First-principles data

Task: estimate the PBEsol on r²SCAN+rVV10 geometries result for V_O at a (10-10) 180° domain wall in wurtzite ZnO (zigzag IDB* wall, defect charge q = +2, A_wall = 101 Å² per defect, flat-wall switching path) (remark: not checked against measurements; uncorrected for its images' field, which can attract the wall).
Answer: Ea for the wall step through the defect, easier direction 0.836 eV, energy barrier for the domain wall to step through the defect in the harder direction 1.295 eV, overall activation energy for the domain wall to cross the defect, easier direction 1.719 eV and highest overall energy barrier for domain-wall motion past the defect in the harder direction 1.803 eV

Q: What does LAK on r²SCAN geometries give for an O atom (bonded to 2 In and 1 Zn; 3.48 Å from the defect) at an O vacancy (charge 0; the missing O was bonded to 3 In and 1 Zn; nearest metals In at 1.7 Å, Zn at 1.8 Å, In at 2.2 Å, In at 3.0 Å and In at 3.3 Å) in a-InZnO (In:Zn = 2:1) (remark: such values missed their lab check; a learned potential made the glass; it may ionize in a larger cell)?
A: The ¹⁷O quadrupole coupling C_Q (eQV_zz/h) is 2.64 MHz.

Task: estimate the rev-vdW-DF2 result for adsorbed N2H4 on the clean (001) surface of C54-TiSi2 (coverage 0.64 × 10¹⁴ cm⁻², molecular state) (remark: not checked against measurements; the thin slab distorts; the surface is metastable, as it has a lower form).
Answer: energy of adsorption, negative when adsorption is favorable -1.39 eV

Task: estimate the r²SCAN+rVV10 result for HfO2 (amorphous, initially bare) after HF adsorption to a surface coverage of 15.1 per square nanometer (1.20 nm² slab cell) (remark: a rebuilt layer, which a real surface needn't reach; one patch of a glass that a learned potential made).
Answer: average Bader charge, before surface modification, on surface O atoms that receive 1 added H -1.31 e, avg. Bader partial charge, surface O carrying 1 added H, after modification -1.31 e, avg. O-Hf back bond length, surface before modification, intact bonds, surface O with 1 added H 2.076 Å and average length of the unbroken O–Hf back bonds after surface modification, for surface O atoms with 1 added H attached 2.184 Å

Task: estimate the r²SCAN result for Ag in fcc Rh at the Σ = 11 symmetric tilt boundary, GB plane (113), rotation axis [1-10] (on the most open Rh site of the GB, 1 solute/0.84 nm²) (remark: this method missed its lab check).
Answer: E_seg relative to a substitutional site in bulk Rh (negative if bound) -0.37 eV

Q: What does r²SCAN give for an O vacancy in amorphous In-Ga-Zn oxide (In:Ga:Zn = 3:1:1) (mean over samples, Fermi level at the conduction band minimum, against ½O2) (remark: a learned potential made the glass; not checked against measurements)?
A: The combined formation (lowest) and long-range migration energy, E_f + Eb, in the +2 charge state is 2.84 eV.

Q: What does RPBE//rev-vdW-DF2 give for the reaction Al(N(CH3)2)2(acac)* → Al(N(CH3)2)(acac)* + N(CH3)2* on Al/Sc-terminated Al3Sc(111) (acac: acetylacetonate) (remark: the reactant is unbound in this method, so this means little)?
A: The intrinsic activation energy of the surface step, from the adsorbed reactant is 0.35 eV.

Task: estimate the r²SCAN result for Al on Si's site at the Si core of the basal 30° Shockley partial in SiC (P63mc) (4H polytype, Burgers vector 1/3⟨1-100⟩, line along ⟨11-20⟩, glide plane (0001), core structure: glide set, with its core atoms paired along the line, one defect per 12.3 Å of line) (remark: this method missed its lab check in Si).
Answer: Eb to the dislocation (Eb > 0 attractive), EF − E_VBM = 0.44 eV 1.42 eV and Eb to the dislocation (Eb > 0 attractive), EF − E_VBM = 2.44 eV 0.35 eV